First-principles data

Calculations on Os on Cd's site in zinc-blende CdTe in F-43m (net spin 1 μB at charge +1 and 2 μB at charge 0) with DD-r2SCAN + one-dimensional multiphonon theory with HSE06 coupling (remark: the spin is unsure; from an extrapolated curve; other routes probably dominate; such values missed their lab check badly, and real capture can be far faster) yield a direct multiphonon-emission cross section for conduction-band electron capture at 300 K, q = +1 of 5.1e-22 cm².
With DFT-PBEsol, we obtain for the band of the bend of OH bonded to Hf and Si (mixed with the Si-O stretch of O bonded to Hf and Si; one mode per cell) at the reacting site after the step O-H* + O-Hf(OH)3* → (O)2Hf(OH)2* + H2O (earlier: HfCl4 binds at O-H and loses Cl as HCl, then H2O replaces the grafted group's Cl with OH, releasing HCl (three times)) on amorphous SiO2 surface carrying 4.1 × 10¹⁴ OH/cm² (1.5 nm² cell) (remark: such values missed their lab check in r2SCAN+rVV10; one small patch, and a learned potential made the glass; the product may have lower forms) a harmonic frequency of 978 cm⁻¹.
Calculations on the reaction OH* + HCOOH → O2CH* + H2O (surface group's replacement) on hydroxylated cubic bixbyite In2O3(111) with 3.4 bridging OH groups per nm² (1.78 nm² cell) with ωB97M-V//r2SCAN+rVV10 (remark: not checked against measurements; no saddle was found; the barrier from the intact adsorbed state is unknown; the product isn't quite the equation's) yield an overall activation energy, largest rise from any state to a later one, with desorption included of 0.69 eV.
Calculations on an O atom (neighbours In at 2.16 Å (which has 6 O), In at 2.16 Å (6 O), In at 2.18 Å (6 O), In at 2.19 Å (5 O); 3.65 Å from the defect) at an O vacancy (charge +2; the missing O was bonded to 2 In and 1 Ga; nearest metals Ga at 2.1 Å, In at 2.4 Å, In at 2.4 Å, Zn at 2.9 Å and In at 3.5 Å) in amorphous In-Ga-Zn-O (In:Ga:Zn = 10:1:1) (1 eV broadening, energy scale calibrated to ZnO's measured peak) with LAK with a full core hole on r2SCAN geometries (remark: such values missed their lab check; a learned potential made the glass) yield an onset energy of the oxygen K-edge NEXAFS spectrum at the 0.25 Mb level of 531.74 eV, a normalized first moment of the O K-edge XAS spectrum over 528–548 eV of 538.33 eV, an O K-edge XAS peak position (1st of 2 peaks) of 533.6 eV and a position of the 2nd of 2 oxygen K-edge absorption peaks of 537.1 eV.
With DFT-r2SCAN, we obtain for N bound to the C vacancy in Mo2C in Pbcn, No. 60 (N next to 6 Mo, including the vacancy's formation, N taken from NH3 with release of H2, removed C referred to the pure element) (remark: not checked against measurements) an E_sol (no ZPE) of 0.59 eV and an E_sol (with ZPE) of 0.16 eV.
With ωB97M-V/SMD//B3LYP-D4, we obtain for the Ge(OH)3-OSiH3 + OH⁻ reaction (aqueous, Ge-O cleavage, SiGe oxide cluster model) (no further explicit waters, etchant at 1 mol/L, associative path) (remark: this method missed its lab check; with so few waters the separated reactants lie too high, so the etchant seems too reactive) an electronic complexation energy (reactant complex minus separated reactants) of -89.8 kJ mol⁻¹, a TS1 electronic energy relative to infinitely separated reactants (Ge-O bond forming, H transferring) of -50.2 kJ mol⁻¹, a ΔE_elec of the intermediate (adduct) vs. separated reactants of -126.7 kJ mol⁻¹, a second-step (Ge–O bond scission) transition-state electronic energy relative to the reactants at infinite separation of -85.2 kJ mol⁻¹ and a product complex (PC) electronic energy relative to infinitely separated reactants of -91.4 kJ mol⁻¹.
Calculations on a free-standing 0.59 nm diameter [111] nanowire of Mo3Si in Pm-3n (16 atoms per repeat, as Mo12Si4, 300 K, current along the wire) with PBEsol on rescaled r2SCAN geometries (remark: not checked against measurements; functionals differ widely on its moments; gapped, so only thermal carriers conduct and the value is very unsure) yield a Sharvin conductance of 0.157 G₀, a ballistic conductance per unit area of 0.0445 ×10¹⁵ S/m², a ballistic conductance per unit area relative to bulk of 0.0576 and a conductivity ratio σ/σ_bulk assuming equal, constant relaxation times of 0.0037.
Calculations on a V_N–O complex near the Al2SiO5/GaN(0001) interface (1.5 Å into the GaN from interface 1, the Ga face, (0001), of GaN against Al2SiO5) with DFT-HSE06 (remark: one site in one model; the defect moves or rebonds away from this site; includes a wider rearrangement of the stack; not checked against measurements) yield a passivation energy referenced to molecular O2 (negative = exothermic, E_F at mid-gap of GaN) of -2.98 eV and a passivation reaction energy (negative if exothermic) from H2O, releasing H2 (Fermi level at mid-gap of GaN) of -0.37 eV.
Calculations on cleavage of the Y–O bond of Y(OH)2(H2O)–OSi(OH)3, a molecular model of yttrium silicate, by HF together with H3O⁺ in water (3 further explicit waters, etchant at 1 mol/L, its parts already together, a path on which the metal first binds the new group) with ωB97M-V/SMD//B3LYP-D4 (remark: this method missed its lab check; the metal has fewer neighbors than in many solids, so may react far more easily than its film; the metal may hold too few waters; ωB97M-V's barriers on metals are below measured ones; forms with a further bridge, which can be much lower, were left out) yield a Gibbs energy of activation at 25 °C taken as the largest increase from the reactants or any preceding minimum of 46.2 kJ mol⁻¹ and a base-10 logarithm of the per-bond Eyring rate in s⁻¹ at 25 °C and a pre-associated etchant concentration of 1 mol L⁻¹ of 4.7.
Calculations on an O atom (bonded to 3 In; to 3 In and 1 Zn without the defect; 3.94 Å from the defect) at an O vacancy (charge +2; the missing O was bonded to 3 In and 1 Zn; nearest metals Zn at 2.1 Å, In at 2.4 Å, In at 2.5 Å, In at 3.0 Å and Zn at 3.7 Å) in non-crystalline In-Zn oxide of metal composition In:Zn = 2:1 with DFT-r2SCAN (remark: such values missed their lab check; a learned potential made the glass; includes a lasting rearrangement of the glass) yield a ¹⁷O C_Q of 4.38 MHz and an electric field gradient asymmetry parameter of 0.21.
With DFT-HSE06, we obtain for the Si_B defect in h-BN in P63/mmc, No. 194 (at the measured lattice, charge 0, spin 1/2, about C3v symmetry) a net unpaired spin on all boron atoms combined of 0.10 electrons, a net unpaired spin on all nitrogen atoms combined of 0.31 electrons and a net unpaired spin on all silicon atoms combined of 0.58 electrons.
With DFT-HSE06, we obtain for the (Hf_Zr–C_O) defect complex in monoclinic ZrO2 (charge +1, spin 1/2, on the O site with 3 Zr at a mean 2.09 Å, about C1 symmetry, nucleus: Hf with 6 O at 2.08 to 2.27 Å and 1 C at 2.22 Å, part of the defect, 2.22 Å from the atom with the most spin) a Voronoi atomic spin population ρ of 0.016 electrons and a d-orbital spin population in the atom's PAW sphere of 0.010 electrons.
Calculations on a Si dangling bond with three O neighbors and an added S atom near the polar 4H-SiC/SiO2 interface (4.6 Å into the amorphous SiO2 from interface 1, the Si face, (0001), of 4H-SiC against SiO2) with DFT-r2SCAN (remark: one site in one model; shallow levels aren't counted; a lower structure may be missing) yield a favoured charge state with the Fermi energy at the 4H-SiC VBM of 0.00 e and a lowest-formation-energy charge state at the 4H-SiC conduction band minimum of -1 e.
With RPBE, we obtain for NbAl3 in I4/mmm (D022 structure, under a constant hydrostatic pressure of 4 GPa, in tension along [100], other stresses relaxed, stress and strain counted from the hydrostatic state) (remark: not checked against measurements; in r2SCAN an instability sets in before the peak) a theoretical tensile strength, taken at the first true-stress peak of 22.4 GPa and an engineering strain corresponding to the ideal tensile strength of 14.4 %.
Calculations on a Zn atom (bonded to 4 O; 3.19 Å from the defect) (the higher in shift of 2 such) at interstitial H (charge -1; as a hydroxyl; nearest metals Zn at 2.4 Å, Zn at 2.7 Å, Zn at 2.7 Å, In at 2.8 Å and In at 2.9 Å) in non-crystalline In-Zn oxide of metal composition In:Zn = 1:3 with DFT-r2SCAN (remark: not checked against measurements; a learned potential made the glass; it may ionize in a larger cell; metals trap two of the electrons, and in HSE06 such forms are almost never as stable as charge +1; includes a lasting rearrangement of the glass; without the cell's charged background, about 0.2 eV higher per unit of positive charge; with the core hole its sign may differ) yield an initial-state Zn 1s core-level binding energy shift relative to the Zn average in the defect-free film of -0.16 eV and a defect-induced initial-state shift in the Zn 1s binding energy of the same atom of 0.02 eV.
With DD-r2SCAN, we obtain for the Cr_Ga defect in zinc-blende GaSb in F-43m, No. 216 (net spin 3 μB at charge 0 and 4 μB at charge -1) (remark: may be a broken-symmetry spin state) a (0/−) level relative to the valence band maximum of 0.34 eV and a (0/−) level's depth below the conduction band minimum of 0.37 eV.
With DD-r2SCAN, we obtain for the Ti_Mg defect in B1 MgO (net spin 0 μB at charge +2 and 1 μB at charge +1) a (2+/+) level relative to the valence band maximum of 3.81 eV and a (2+/+) level's depth below the conduction band minimum of 4.81 eV.
Calculations on the Zn_Ti defect in anatase TiO2 in I41/amd, No. 141 (net spin 1 μB at charge +1 and 0 μB at charge 0) with HISS (remark: the same atoms are lower as another defect; the host also self-traps holes; such values missed their lab check) yield a Franck-Condon photoionization energy for hole release from charge +1 of 3.21 eV.
With PBEsol ΔSCF on r2SCAN geometries, we obtain for the (O_i–O_i) defect complex in hexagonal La2O3 in P-3m1, No. 164 (charge -2, on the O site with 6 La at 2.73 Å, atom: O with 1 O at 1.46 Å and 4 La at 2.46 to 3.19 Å, part of the defect) (remark: such values missed their lab check) a ΔE_B(O 1s) relative to the perfect-crystal O site average of 2.39 eV.
With HSE06 on r2SCAN geometries, we obtain for a Ga atom (bonded to 4 O at 1.84 to 1.87 Å) in amorphous In-Ga-Zn-O (In:Ga:Zn = 3:2:1) (defect-free, quenched sample 8) (remark: such values missed their lab check; a learned potential made the glass) a C_Q (e²qQ/h) of ⁷¹Ga of 9.2 MHz.
Calculations on hydrolysis of the Si–N bond in the silicon nitride cluster model Si(NH2)3-NH2 by water in aqueous solution (4 further explicit waters, in pure water, associative path) with ωB97M-V/SMD//B3LYP-D4 (remark: this method missed its lab check; ωB97M-V's Si-N barriers are far below those from measured etch rates) yield an in vacuo electronic energy contribution to the free energy of activation at 25 °C of 34.4 kJ mol⁻¹, an implicit solvation term in ΔG‡ (25 °C) of -16.8 kJ mol⁻¹, a ZPE correction to the activation free energy at 25 °C of 9.4 kJ mol⁻¹, a thermal enthalpy correction to ΔG‡ (excluding ZPE) at 25 °C of -3.1 kJ mol⁻¹ and an entropic contribution (−TΔS‡) to the Gibbs free energy of activation at 25 °C of 51.7 kJ mol⁻¹.
Calculations on a Gd dopant on a Ge site in alpha-GeSe in Pnma with DD-RSH-CAM + a hydrogenic model with r2SCAN's band mass (remark: this method missed its lab check; 4f levels left out) yield a (+/0) level relative to the valence band maximum of 1.30 eV and a (+/0) level's depth below the conduction band minimum of 0.01 eV.
Calculations on the gas-phase conversion of SiH(CH3)3 to Si(CH3)3(OCH2CH3) via protonolysis by CH3CH2OH with release of H2 with transition-state theory with Eckart tunneling on ωB97M-V//ωB97X-D3(BJ) (remark: this method missed its lab check on rates) yield a common logarithm of the limiting high-pressure reaction probability per collision at 100 °C of -24.5, a common logarithm of the limiting high-pressure reaction probability per collision at 200 °C of -20.5, a common logarithm of the limiting high-pressure reaction probability per collision at 300 °C of -17.9 and a common logarithm of the limiting high-pressure reaction probability per collision at 400 °C of -16.0.
Calculations on the (H_i–C_O) defect complex in beta-Ga2O3 in C2/m, No. 12 (on the O site with 3 Ga neighbours at a mean 1.91 Å, net spin 1 μB at charge 0 and 0 μB at charge -1) with DFT-r2SCAN (remark: one charge is never the lowest (negative U)) yield a generalised configuration coordinate offset ΔQ between the 0 and -1 charge states of 2.14 amu^½ Å and a maximum ionic displacement between the 0 and -1 charge states of 0.13 Å.